According to BLYP, Zn_Al (next to 1 As and 3 P) in ordered AlP0.5As0.5 [R3m] (in-plane biaxial strain of +4.5%, (0001) orientation (pseudocubic {111}), 1-in-14 substitution) (remark: doubtful: it includes the strain energy of another functional's geometry) has a substitution energy of 1.7 eV.
At the GGA-PBEsol level, C_N (site 1 of 6) in indium aluminum nitride In5AlN6 [P3m1] (substituted fraction x = 1/18) shows a substitution energy of 3.1 eV.
At the GGA-PBE level, Ru_Os in lutetium osmium boride LuOs3B2 [P6/mmm] (substituted fraction x = 1/18) (remark: doubtful: it includes the strain energy of another functional's geometry) shows a substitution energy of -0.3 eV.
According to vdW-DF2, Hg substituting for Na in rock-salt NaF [Fm-3m] (1 in 16) (remark: doubtful: it includes the strain energy of another functional's geometry) has a substitution energy of 4.9 eV.
At the PET-MAD-S 1.6 (machine-learned potential) level, Si_Ga in GaAs (gallium arsenide) [P-3m1] (substituted fraction x = 1/18) shows a substitution energy of 0.5 eV.
At the PET-MAD-S 1.6 (machine-learned potential) level, Ge_Al (next to 4 P) in ordered In0.5Al0.5P0.75As0.25 [Pmm2] (substituted fraction x = 1/8) shows a substitution energy of 1.7 eV.
According to PET-OMat-S (machine-learned potential), Sc_La (site 2 of 2) in La3Al11 intermetallic [C2/m] (substituted fraction x = 1/6) has a substitution energy of 0.9 eV.
At the GGA-PBE level, Cu_Zn in zinc manganese selenide ZnMn2Se4 [I41/amd] (substituted fraction x = 1/4) shows a substitution energy of 0.5 eV.
According to GGA-PBEsol, Sn substituting for Ge in a sheet of Al2PbGeI2 (1 in 4) (remark: doubtful: it includes the strain energy of another functional's geometry) has a substitution energy of 0.1 eV.
At the r²SCAN+D3(BJ) level, Al_Te (3-fold site) in Te6O11Br2 [Cmcm] (substituted fraction x = 1/12) shows a substitution energy of -2.5 eV.
According to SCAN, Sn_Cr (site 1 of 2) in ordered Ge0.5Si0.5CrTe3 [R3] (substituted fraction x = 1/6) (remark: doubtful: it includes the strain energy of another functional's geometry) has a substitution energy of 0.9 eV.
At the DFT-LDA level, Te_Se in ordered MoS1.5Se0.5 [P-3m1] (substituted fraction x = 1/6) (remark: doubtful: it includes the strain energy of another functional's geometry) shows a substitution energy of 1.0 eV.
At the r²SCAN level, Ti_Y in NaYF4 (sodium yttrium fluoride) [R-3m] (substituted fraction x = 1/4) (remark: doubtful: it includes the strain energy of another functional's geometry) shows a substitution energy of 3.8 eV.
According to r²SCAN+D3(BJ), Br_S (site 4 of 5) in TaSn2S5Se [P3m1] (substituted fraction x = 1/20) has a substitution energy of -0.3 eV.
According to r²SCAN, Pb substituting for Sc in MgSc2S4 [I41/amd] (1 in 8) has a substitution energy of 5.2 eV.
According to SevenNet-l3i5 (machine-learned potential), B_Si (site 4 of 4) in MoSi4C5 [P3m1] (substituted fraction x = 1/16) has a substitution energy of 1.0 eV.
At the PET-OMat-S (machine-learned potential) level, Ag_Cu in B2 PdCu [Pm-3m] (substituted fraction x = 1/16) shows a substitution energy of 0.4 eV.
According to MACE-MPA-0 (machine-learned potential), Sb substituting for Te in InGaSeTe [R3m] (1 in 7) (remark: doubtful: it includes the strain energy of another functional's geometry) has a substitution energy of 1.2 eV.
At the optB88-vdW level, Al substituting for Si (site 1 of 2) in 4H-SiC [P63mc] (1 in 16) (remark: doubtful: it includes the strain energy of another functional's geometry) shows a substitution energy of 1.3 eV.
At the r²SCAN level, a vanadium dopant on a W site (next to 4 Mo and 4 W) in ordered W0.5Mo0.5 [C2/m] (substituted fraction x = 1/12) shows a substitution energy of -0.5 eV.
According to PET-OMAD-S (machine-learned potential), Ga_Si in BC8 silicon (substituted fraction x = 1/32) has a substitution energy of 0.2 eV.
At the MACE-MPA-0 (machine-learned potential) level, Cu substituting for Mn in MnAu [Pm-3m] (1 in 16) (remark: not the ground state) shows a substitution energy of -0.1 eV.
At the GGA-PBEsol level, In substituting for Ge (next to 3 S and 3 Se) in Ge3SSeTe [P3m1] (1 in 12) shows a substitution energy of -0.1 eV.
At the DFT-LDA level, Pt_Ag in fcc silver (substituted fraction x = 1/27) (remark: doubtful) shows a substitution energy of -0.2 eV.
At the LAK level, Sn_Ge (site 3 of 4) in Ge2Si [P-1] (substituted fraction x = 1/16) (remark: doubtful: it includes the strain energy of another functional's geometry) shows a substitution energy of 0.5 eV.
At the MACE-MPA-0 (machine-learned potential) level, O_C in Ge7C [P-43m] (substituted fraction x = 1/4) shows a substitution energy of -3.1 eV.
According to PET-MAD-S 1.6 (machine-learned potential), Al_Zn (site 4 of 4) in magnesium cadmium zinc oxide MgCdZn4O6 [P3m1] (substituted fraction x = 1/12) has a substitution energy of -3.4 eV.
According to GGA-PBEsol, B_C in ordered Si1.5Ge0.5C [I-4m2] (substituted fraction x = 1/10) has a substitution energy of -0.5 eV.
According to r²SCAN, P_Mo in MoSiC2 [P-4m2] (substituted fraction x = 1/8) (remark: doubtful: it includes the strain energy of another functional's geometry) has a substitution energy of -0.9 eV.
According to PW91, B_Si in ordered Ge0.75Si0.25 [R-3m] (substituted fraction x = 1/8) (remark: doubtful: it includes the strain energy of another functional's geometry) has a substitution energy of 1.0 eV.
According to GGA-PBE, Hf_Ta in ordered Ta0.5Nb0.5N [Cmc21] (substituted fraction x = 1/8) (remark: doubtful: it includes the strain energy of another functional's geometry) has a substitution energy of -0.4 eV.
According to DFT-LDA, B_C (site 4 of 5) in GeC (germanium carbide) [P3m1] (substituted fraction x = 1/20) (remark: doubtful: it includes the strain energy of another functional's geometry) has a substitution energy of 0.7 eV.